Simulation summary

At the r2SCAN+rVV10 level, Pt(MeCp)Me3 adsorbed on bare RuAl(110) (coverage 1.00 per nm², intact) (remark: partly dissociated, with a bond stretched by over 18%; at best metastable, as a reacted form is lower in r2SCAN+rVV10) shows a largest Δr(C–C) upon adsorption of 0.118 Å.